DFT results

## A-type lanthanum(III) oxide, Zr–F defect pair (Zr_La–F_O), charge +1, spin 1/2, on the O site with 6 La at a mean 2.73 Å, about C1 symmetry, nucleus: La with 7 O at 2.37 to 2.97 Å, 3.57 Å from the atom with the most spin
HSE results
remark: hardly checked against measurements for such a metal; the isotropic part lacks core polarization
smallest-magnitude principal value of the ¹³⁹La hyperfine tensor: 2.18 MHz
principal ¹³⁹La hyperfine coupling of second-largest magnitude: -11.5 MHz
¹³⁹La A-tensor principal component (largest in magnitude): -13.5 MHz